Computed values

Task: estimate the optB88-vdW result for Bi substituting for Mo in MoAl5 [P6322] (1 in 8) (remark: doubtful: it includes the strain energy of another functional's geometry).
Answer: substitution energy 4.52 eV

Task: estimate the TM result for a Hg-for-Al substitution in TiNbMoAl [P4mm, no. 99] (1-in-8 replacement) (remark: doubtful: it includes the strain energy of another functional's geometry).
Answer: substitution energy 0.96 eV

Q: What does r2SCAN give for Ge substituting for Sb in Y3SbO7 [Cmcm] (1 in 4)?
A: The substitution energy is 1.55 eV.

Q: What does PBEsol+D3(BJ) give for a Cu-for-Cd substitution in cadmoselite (cadmium selenide) (1-in-18 replacement) (remark: doubtful: it includes the strain energy of another functional's geometry)?
A: The substitution energy is 1.79 eV.

Task: estimate the HSE06 result for an In-for-Ge substitution in alpha-germanium telluride (1-in-27 replacement) (remark: doubtful).
Answer: substitution energy -0.31 eV

Task: estimate the r2SCAN result for an Ag-for-Zn substitution in Y6RhZn [C2/m, no. 12] (1-in-4 replacement).
Answer: substitution energy 0.24 eV

Task: estimate the r²SCAN+rVV10 result for a Ru-for-Fe substitution in FeNi5P [P4/mmm, no. 123] (1-in-4 replacement) (remark: doubtful: it includes the strain energy of another functional's geometry).
Answer: substitution energy 1.20 eV

Q: What does r2SCAN give for a Ge-for-Si substitution in HfSn2SiO8 [I-4m2, no. 119] (1-in-4 replacement)?
A: The substitution energy is 3.51 eV.

Task: estimate the MACE-MPA-0 (machine-learned potential) result for an Y-for-Cr substitution in A15 Cr3Rh (1-in-24 replacement) (remark: doubtful: the cells may differ in a second way, such as a distortion that only some of them made, so their differences needn't come from the stated change).
Answer: substitution energy 1.36 eV

Q: What does mBEEF give for a Cs-for-Rb substitution in Rb2SeF4Br2 [I4/mmm, no. 139] (1-in-8 replacement) (remark: doubtful: it includes the strain energy of another functional's geometry)?
A: The substitution energy is 0.00 eV.

Q: What does r2SCAN give for an Ag-for-Au substitution in LaAuBi [P63/mmc, no. 194] (1-in-12 replacement)?
A: The substitution energy is 0.44 eV.

Task: estimate the optB88-vdW result for an In-for-Sb substitution in Sr4SbP2 [I-42d, no. 122] (1-in-4 replacement) (remark: doubtful: it includes the strain energy of another functional's geometry).
Answer: substitution energy 1.09 eV